{"formula": "BeSe", "sg": "P6₃/mmc, No. 194", "case": "at 2 GPa", "xc": "GLLB-SC", "mean electron mass [m_e]": 0.39}
{"formula": "SrCaY4O8", "sg": "F-43m", "xc": "r2SCAN", "mean electron mass [m_e]": 0.46}